formula & symmetry & case & method & remark & computed E$_{gap}$ [eV] & measured \\
\hline
N-niobium pentoxide & C2/m & - & r2SCAN+rVV10 & - & 2.1 & Nb2O5 (amorphous): band gap 3.4 eV \\
Sc$_2$In$_2$AlN$_5$ & R3m & - & HSE06 & - & 2.1 & - \\
C18H4F4N4S4 & P-1 & at 1.5 GPa & HSE06+D3 & - & 1.8 & - \\
CO2 & Pa-3 & at 2 GPa & LDA & - & 7.0 & - \\
Ta2P3 & C2/m & - & PBEsol & - & 0.0 & - \\
Pb$_2$SnS$_3$ & Pmmn & - & LDA & - & 0.4 & - \\
Na2H4InO4Cl & P4/nmm & - & HSE06 & - & 5.2 & - \\
NaAg2AlF6 & Fm-3m & at 1.5 GPa & DD-r2SCANH & - & 6.7 & - \\
Ir$_2$NiSn & P4/mmm & - & LDA & - & 0.0 & - \\
Mg2AlSi2 & Immm & -1.6% uniaxial strain along [010] & N12-SX & - & 0.0 & - \\
Al$_2$SeSCl$_2$ & Pm & under uniaxial strain of +2.4% in the [010] direction, other dimensions fixed & HSE06+D3 & - & 4.5 & - \\
C$_4$S$_6$ & P2$_1$/c & pressure: 1.5 GPa & DSH & - & 2.5 & - \\
PtZrSe$_3$Te & Pm & uniaxial strain ε = -1.5% along [001] & HSE06 & doubtful & 0.3 & - \\
GeBr3 & R-3 & - & HSE06+D3 & - & 3.9 & - \\
ScGe2SbTe5 & P3m1 & -1% biaxial strain in the (0001) plane & rev-vdW-DF2 & - & 0.4 & - \\
NaCuS & P6$_3$/mmc & - & HSE06 & - & 1.6 & - \\
FeAg$_2$Cu$_3$Sn$_6$ & P3m1 & - & LDA & - & 0.0 & - \\
cubic silicon nitride & - & +3% (111) biaxial strain, out-of-plane dimension fixed & DD-RSH-CAM & - & 4.7 & unstrained Si3N4 (c (cubic), Fd-3m): band gap 4.8 eV \\
BaCu$_2$O$_3$ & Cmmm & -1% biaxial strain parallel to (001) & HSE06 & - & 0.0 & - \\
K$_2$BaIrO$_4$ & I$\bar{4}$m2 & - & r2SCAN & doubtful: two programs disagree under PBEsol & 1.0 & - \\
AgCuInTe$_3$ & Cm & - & HSE06 & - & 0.0 & - \\
BaAu$_2$AlGa & Pmm2 & applied [010]–[001] shear of +1.2% & r2SCAN & - & 0.0 & - \\
Mo$_2$IrCo$_5$ & Amm2 & applied [010]–[100] shear of +0.75% & PBEsol & - & 0.0 & - \\
TiV5W2 & I4/mmm & - & HSE06 & - & 0.0 & - \\